Simulation summary

- Cu substituting for Ta in amorphous Ta2N, mean of the per-site values: RPBE on r²SCAN geometries (remark: not checked against measurements; a learned potential made the glass; only 1 site gave a value; sites were chosen for an easy hop of the host's atom) jump barrier into an adjacent tantalum vacancy 0.24 eV
- aqueous [MoF4(H2O)2], octahedral, triplet: ωB97M-V/SMD//B3LYP-D4 with no outer waters (remark: a structure keeps a stray imaginary mode) energy of the highest occupied molecular orbital -9.219 eV, lowest unoccupied MO energy (orbital may be spatially diffuse) -0.665 eV, ΔG_solv (implicit solvent) -136.5 kJ/mol, magnitude of the dipole moment 2.34 D
- amorphous indium gallium zinc oxide with an atomic ratio of In:Ga:Zn = 1:2:1, O atom (bonded to 3 Ga; 3.22 Å from the defect) at an O vacancy (charge +2; the missing O was bonded to 1 In, 2 Ga and 1 Zn; nearest metals Ga at 2.4 Å, Zn at 2.5 Å, In at 2.5 Å, Ga at 2.8 Å and Ga at 3.6 Å): HSE06 on r²SCAN geometries (remark: such values missed their lab check; a learned potential made the glass) ¹⁷O NMR quadrupolar coupling parameter C_Q 3.48 MHz
- low-density amorphous InGaZnO4 (5.53 g/cm³), O atom (of a hydroxyl; neighbours Zn at 1.93 Å (which has 4 O), Ga at 1.96 Å (5 O); H at 0.981 Å; 0.98 Å from the defect) at interstitial H (charge -1; as a hydroxyl; nearest metals Ga at 2.4 Å, Zn at 2.5 Å, Zn at 2.5 Å, Zn at 2.9 Å and Ga at 3.1 Å): LAK ΔSCF on r²SCAN geometries (remark: a learned potential made the glass; it may ionize in a larger cell; metals trap two of the electrons, and in HSE06 such forms are almost never as stable as charge +1; includes a lasting rearrangement of the glass; without the cell's charged background, about 0.2 eV higher per unit of positive charge) ΔEB(O 1s) with respect to the pristine-film O average 0.91 eV
- α-Al2O3 (R-3c), vacancy-assisted diffusion of substitutional F on O sites, path: the lowest for long-range travel, charge +3: PBEsol (remark: the pair may not be bound; a rival form or path lies close; not checked against measurements) migration volume (positive if pressure raises the barrier) 1.8 Å3, strain derivative of the migration barrier for biaxial strain in the (001) plane (tensile positive) -74 meV/%, minimum strain derivative of the migration barrier over orientations, uniaxial stress along [100] (tensile strain positive) -58 meV/%, (∂Em/∂ε)_max over orientations, uniaxial stress along [100], tension positive 10 meV/%
- H-elimination step cyclo[CH2CH2CH2CHCH]* → cyclo[CH2CH2CHCHCH]* + H* on an W(110) slab: harmonic transition-state theory on rev-vdW-DF2 (remark: this method missed its lab check on barriers) lg(k_fwd/s⁻¹) at 200 °C 10.4, lg(k_fwd/s⁻¹) at 300 °C 10.9, lg(k_fwd/s⁻¹) at 400 °C 11.2, log10 of the reverse reaction rate per site in s⁻¹ at unit coverages and 300 °C 7.1, log10 of the reactive sticking probability at 300 °C 0.0
- OH on clean Ta(110), molecularly adsorbed at 0.81 per nm²: rev-vdW-DF2 (remark: the same calculation in r2SCAN+rVV10 missed its lab check; at best metastable, as a reacted form is lower in r2SCAN+rVV10) adsorption energy, negative when adsorption is favourable -5.14 eV
- AlH3Br* + ScBr2* -> AlH2Br* + ScHBr2* on Al/Sc-terminated Al3Sc (111): optB88-vdW//rev-vdW-DF2 (remark: this method puts whole depositions too far uphill) reaction energy E_rxn, non-interacting separate adsorbates -0.33 eV
- bare RuAl(110), C atom (bonded to 3 F, and to Ru of the surface) of intact adsorbed CF3, coverage 1.00 per nm²: RPBE ΔSCF on r²SCAN+rVV10 geometries (remark: its lab check passed, but had no case like this; at best metastable, as a reacted form is lower) BE(C 1s) relative to the Fermi edge with single-line experimental calibration 289.10 eV
- GaAs (F-43m), ordered alloy with sulfur at a site fraction x = 1/8 on the arsenic sublattice, charge-neutral Ga8As7S cell with F-43m symmetry, under [111] uniaxial tensile stress, remaining stresses zero: r²SCAN minimum Ga–S distance at maximum stress among atoms that are neighbors in the unstrained crystal 2.44 angstrom, maximum Ga–S bond length at peak stress (bonds as defined in the unstrained crystal) 3.08 angstrom, minimum Ga–As distance at maximum stress among atoms that are neighbors in the unstrained crystal 2.43 angstrom, maximum Ga–As bond length at peak stress (bonds as defined in the unstrained crystal) 2.69 angstrom
- pristine W(110) compared to a-HfO2 with a surface OH density of 6.7 per nm², initial uptake of tetrakis(dimethylamido)hafnium after the inhibitor N,N-dimethylaniline (100 Pa; a full layer wherever it stays), precursor partial pressure 10 Pa: transition-state theory on rev-vdW-DF2//r²SCAN+rVV10 (no better than guessing on published processes) (remark: this method missed its lab check on sticking probabilities; first steps on ideal surfaces, not a film's selectivity; one patch of a glass that a learned potential made; this approach missed its lab check on selectivity; uptake on W(110) is rough) lg of the substrate-to-substrate uptake rate ratio, W(110) divided by HfO2, T = 150 °C -18.1, lg of the substrate-to-substrate uptake rate ratio, W(110) divided by HfO2, T = 250 °C -16.7, lg of the substrate-to-substrate uptake rate ratio, W(110) divided by HfO2, T = 350 °C -15.5
- aqueous conversion of [Au(C6H4N3)(H2O)] (linear, singlet, ligand bound by 1 ring N) to [Au(C6H5N3)(OH)] (linear, singlet, ligand bound by 1 ring N, protonated at ring N), balanced by liquid water; ligand, in any protonation state: benzotriazole: r²SCAN-D4/SMD//B3LYP-D4 with no outer waters (remark: not checked against measurements) standard Gibbs energy change (ΔG°, 25 °C) -8.7 kJ/mol
- wz-GaN:Sc (50 at.% of cations) with Sc in unbroken [0001] columns, Ga24Sc24N48 supercell, zero stress, monodomain: r²SCAN+rVV10 (remark: not checked against measurements) 33 component of the piezoelectric stress tensor e 2.36 C m⁻², 31 component of the piezoelectric stress tensor e -0.60 C m⁻², 15 component of the piezoelectric stress tensor e -0.21 C m⁻², effective e31 of a clamped film -2.34 C m⁻²
- the reaction AlHBr* → AlBr* + H* on Al-terminated Al3Ta(110): harmonic transition-state theory on r²SCAN+rVV10//rev-vdW-DF2 (remark: the same calculation in rev-vdW-DF2 missed its lab check on barriers) lg(k_fwd/s⁻¹) at 200 °C 5.2, lg(k_fwd/s⁻¹) at 300 °C 6.6, lg(k_fwd/s⁻¹) at 400 °C 7.7
- AlMe2Cl adsorbed on amorphous SiO2 with 4.1 F per nm², coverage 0.69 per nm², reacted: split into AlCH3Cl (on O) and CH3 (on Si), 1 Al-C bond opened: HSE06-D3//r²SCAN+rVV10 (remark: not checked against measurements; one small patch, and a learned potential made the glass; counts from the monomer, though the vapour can be largely dimers; the surface is metastable, as it has a lower form; other products may be lower) reactive adsorption energy from the gas (negative if exothermic) -2.11 eV
- electron-impact ion-pair formation from gas-phase IrF2(NH2) giving IrF(NH2)⁺ and F⁻: ωB97M-V//ωB97X-D3(BJ) (remark: not checked against measurements) thermodynamic threshold (T = 0 K) 9.46 eV
- Ru(CH3C(CH2)CC(CH2)CH3)(EtCp) adsorbed on Ru(10-11): optB88-vdW//rev-vdW-DF2 (remark: the same calculation in rev-vdW-DF2 missed its lab check; some starts fell apart, so it may be short-lived) energy of formation from Ru(s), CH4(g) and H2(g) 10.08 eV
- reaction TiI4* + SiI3* → TiI3* + SiI4* on Si-terminated TiSi(210) (axes b < c < a): optB88-vdW//rev-vdW-DF2 (remark: the same calculation in rev-vdW-DF2 missed its lab check; an adsorbate has partly split; close to its periodic image, so may depend on the cell's size; a lower path, on which other bonds change too, may exist; a much lower path may exist) barrier height from the separately adsorbed reactants 2.40 eV
- Si (Fd-3m), oxygen interstitial at the 90° Shockley partial, Burgers vector 1/6⟨112⟩, line along ⟨110⟩, glide plane (111), core structure: glide set, with the single-period reconstruction, one defect per 15.4 Å of line: r²SCAN (remark: this method missed its lab check) defect–dislocation binding energy at EF = EV + 0.08 eV, positive for attraction 0.94 eV, defect–dislocation binding energy at EF = EV + 0.59 eV, positive for attraction 0.94 eV
- amorphous indium gallium zinc oxide with an atomic ratio of In:Ga:Zn = 1:1:2, Ga atom (bonded to 4 O at 1.82 to 1.89 Å), defect-free, melt-quenched sample 2: HSE06 on r²SCAN geometries (remark: such values missed their lab check; a learned potential made the glass) ⁷¹Ga QCC (C_Q) -13.0 MHz
- freestanding (-101)-oriented monoclinic HfO2 (P21/c) thin film with a thickness of 8 cation layers, 35 Å² surface cell, 3 NH3 added to each of the top and bottom faces: LDA on r²SCAN+rVV10 geometries (remark: not checked against measurements; some molecules are loosely bound and turn easily; sensitive to the arrangement of H) absolute vacuum-level difference between the two surfaces 0.48 eV
- isolated system of one neutral boron atom and one neutral technetium atom, lowest electronic state found, relative to the separated-atom limit: scalar-relativistic Hartree-Fock (remark: not checked against measurements) E_int at R = 0.125 Å 9921.1 eV, E_int at R = 0.15 Å 7171.6 eV, E_int at R = 0.2 Å 4211.1 eV, E_int at R = 0.25 Å 2730.2 eV, E_int at R = 0.3 Å 1823.9 eV, E_int at R = 0.35 Å 1246.1 eV
- lanthanum-substituted tetragonal ZrO2 (P42/nmc) with a cation doping level of 12.5%, a compensating vacancy concentration of 3.12% of O sites and sequential dopant filling of adjacent cation layers parallel to (010) of the ferroelectric phase, unstrained Zr28La4O62 supercell: HSE06 (remark: the same calculation in r2SCAN+rVV10 missed its lab check; the tetragonal cell is distorted, and is tetragonal only on average) tr(ε^S)/3 (static, relative) 28.2, minimum principal value of the static relative permittivity tensor at fixed strain 23.9, intermediate principal low-frequency dielectric constant at constant strain, ionic plus electronic 29.1, largest eigenvalue of the static dielectric tensor at fixed strain 31.5
- the aqueous reaction H2O2 + In(OH)2(OIn(OH)2(H2O))(H2O) → In(OH)2(OOH)(H2O) + In(OH)3(H2O), undissociated molecules at 1 mol/L in pure water, no explicit solvent: ωB97M-V/C-PCM//B3LYP-D4 (remark: checked against only a few measurements) ΔrG(25 °C) 53.2 kJ/mol